We ran DFT-PBEsol on Hf₂Cr₃Al (R3̄m) and found that its density of electronic states g(E) within roughly 0.4 eV on either side of the Fermi level is 1.086 states/eV per atom. When a neutral Si interstitial in Si5C (P2/m) (24-atom cell) is calculated with DFT-PBEsol, the density of electronic states g(E) within roughly 0.4 eV on either side of the Fermi level is 0.158 states/eV per atom. When Fe₂Co₃Pd₂ (C2/m) is calculated with PET-OMat-S (machine-learned potential), the G_VRH is 45.11 GPa, the isotropic Young's modulus in the Voigt–Reuss–Hill (VRH) scheme is 123.2 GPa, the highest zone-center phonon frequency of the computed cell is 236.0 cm⁻¹, the VRH Poisson's ratio is 0.366, the longitudinal sound velocity vl (polycrystalline) is 4.742 km s⁻¹ and the transverse sound velocity vt of the polycrystalline aggregate is 2.181 km s⁻¹. When VRhMn₂Se₈ (P1̄) is calculated with BEEF-vdW, the density of electronic states g(E) within roughly 0.4 eV on either side of the Fermi level is 0.530 states/eV per atom, the spin polarization ratio near the Fermi energy is 34.67 % and the maximum spin magnetic moment on a single atom is 2.983 Bohr magnetons. We ran DD-PBE0 on neutral tellurium on the zinc site (Te_Zn) in BeCdZnTe₃ (P3m1) (24-atom host supercell) (remark: doubtful: the step to a band edge, which was taken from another method's bands, may not hold here) and found that its computed width of the largest electronic gap close to EF is 1.131 eV and its computed E_gap (HOMO-LUMO) is 1.131 eV. We ran hybrid DFT (HSE06) on GaIn₂N₃ (Cc) and found that its computed VBM–CBM gap is 1.1 eV. When Cd₄ZrSc₃Bi₄ (I4̄2m) is calculated with BEEF-vdW, the density of electronic states g(E) within roughly 0.4 eV on either side of the Fermi level is 0.604 states/eV per atom and the formation energy referenced to the P4/nmm phases of CdScBi and CdZrBi is 16.53 meV per atom. We ran r2SCAN+D3(BJ)-ATM on the (11-20) surface of BeZn4S5 (R3m) (3.7 Å film) and found that its ionisation energy is 6.5 eV.